DFT results

With DFT-r2SCAN, we obtain for hexagonal zinc monoxide in P6$_3$mc (wurtzite, (10$\bar{1}$1)[$\bar{1}$2$\bar{1}$0] shear, all other stress components relaxed) a true shear stress (at 31.5% shear strain) of 5.59 GPa.
Calculations on near-interfacial O_i defect in an a-Al$_2$O$_3$/a-InGa$_3$Zn$_2$O$_8$ stack (6.4 Å into the amorphous InGa3Zn2O8 from interface 2, bonded to 1 O at charge +2, bonded to 1 Ga + 2 In + 1 Zn at charge -2, Fermi level at the VBM of amorphous InGa3Zn2O8, against O2 molecules) with DFT-HSE06 (remark: one site in one model; the defect moves or rebonds away from this site; not checked against measurements) yield a formation energy (charge 0) of 0.91 eV, a formation energy (charge -1) of 3.14 eV and a formation energy (charge -2) of 4.17 eV.
Calculations on rutile TiO$_2$ (P42/mnm phase in a (001) film, misfit strain u$_m$ = -2%, referred to ideal rutile axes a ≤ b) with DFT (LDA) (remark: the same calculation in r2SCAN+rVV10 missed its lab check; r2SCAN+rVV10 missed a lab check of how strain shifts anatase's soft mode; undoped rutile TiO2 comes out much too soft) yield a soft-mode frequency along a of 150 cm-1, a soft-mode frequency along b of 150 cm-1, a soft-mode frequency along c of 153 cm-1, a soft-mode share of the ionic permittivity along a of 0.95, a soft-mode share of the ionic permittivity along b of 0.95 and a soft-mode share of the ionic permittivity along c of 1.
Calculations on gaseous Mo(NtBu)2Cl (name: bis(tert-butylimido)chloromolybdenum) with PBE0-D3(BJ)//ωB97X-D3(BJ) (remark: not checked against measurements) yield a vertical ionization energy of 7.74 eV, an adiabatic ionization energy of 7.23 eV, a vertical electron affinity of 1.31 eV, an adiabatic electron affinity of 1.48 eV and an anion vertical detachment energy of 1.50 eV.
With ωB97M-V//ωB97X-D3(BJ), we obtain for the gas-phase dissociation SiH(NMe2)3 → Si(NMe2)3 + H (remark: not checked against measurements) a bond dissociation energy at 0 K of 4.05 eV.
Calculations on the reaction Al(Me2amd)* + 2 F* → Al vacancy + AlF2(Me2amd)(g) (Me2amd = N,N'-dimethylacetamidinate) at a top Al atom (originally bonded to 3 O and 3 F) on fluorine-passivated α-Al$_2$O$_3$(0001) with 15.3 fluorine atoms per nm² (lateral cell area of 1.37 nm²) with RPBE//r2SCAN+rVV10 (remark: not checked against measurements) yield a desorption energy of the etch product of 0.44 eV.
Calculations on the reaction MoH2(cyclo[CCHCHCHCH])(Cp)* → MoH2(Cp)* + cyclo[CCHCHCHCH]* on Mo(111) with harmonic transition-state theory on RPBE//rev-vdW-DF2 yield a log10 of the forward rate constant in s⁻¹ (200 °C) of 7.7, a log10 of the forward rate constant in s⁻¹ (300 °C) of 8.6, a log10 of the forward rate constant in s⁻¹ (400 °C) of 9.3 and a log10 of the backward rate constant in s⁻¹ (300 °C, per site at unit coverages) of 3.1.
Calculations on an F atom (bonded to Mo, and to Ti of the surface; one of 4 alike) of intact adsorbed MoF6 on clean TiN(100) surface (adsorption density 0.86 nm⁻²) with r2SCAN ΔSCF on r2SCAN+rVV10 geometries (remark: not checked against measurements) yield a core-level F 1s binding-energy shift (relative to F bonded to Mo in gaseous MoF6, after adding the adsorbate-free surface's work function) of -6.02 eV, an initial-state part of the F 1s shift (relative to F bonded to Mo in gaseous MoF6, after adding the adsorbate-free surface's work function) of -3.63 eV and a final-state (screening) part of the F 1s shift (relative to F bonded to Mo in gaseous MoF6, after adding the adsorbate-free surface's work function) of -2.39 eV.
With DFT-r2SCAN, we obtain for the CTB on (111) in cubic carbon in Fd$\bar{3}$m (3% tensile strain normal to the plane, including the work done against the constant normal stress) an expansion normal to the fault of 0.025 Å.
Calculations on single Ta atom on Se-deficient freestanding monolayer 1T-HfSe$_2$, with a closest pair of Se atoms removed from the top and bottom surfaces (at the top of the penetration barrier) with r2SCAN+rVV10 (remark: the spin state depends on the k-mesh) yield a Hirshfeld moment of Ta of 0.55 μB and a net spin moment of 1 μB.
Calculations on the gas-phase reaction [AlCl2(OiPr)]2 → 2 AlCl2(OiPr) with r2SCAN-D4//PBE0-D3(BJ) (remark: not checked against measurements) yield a dissociation enthalpy at 298 K of 307.2 kJ/mol.
Calculations on the intermediate in the aqueous cleavage of the Hf-O bond of Hf(OH)3-OHf(OH)3 (a cluster model of HfO2) by HBr (3 further explicit waters, etchant at 1 mol/L, its parts already together, a path on which the metal first binds the new group; at this point: with the bond whole and a new group other than water on the metal) with ωB97M-V/SMD//B3LYP-D4 yield a Hf-O Wiberg bond order (bond to the leaving group) of 0.44, an intrinsic atomic orbital charge on the central Hf of 1.61 e, an intrinsic atomic orbital charge on the leaving O of -0.81 e and a Hf-Br Wiberg bond order (new bond) of 0.57.